Simulation summary

When RhAl₃S₆ (rhodium aluminum sulfide) [R-3, no. 148] (uniaxially strained by +1.6% along [0001]) is calculated with LDA, the theoretical energy band gap is 0.9 eV.
When RbAuH₂ (rubidium gold hydride) [R-3m, no. 166] is calculated with PBEsol, the mean atomic volume is 24 Å³ per atom.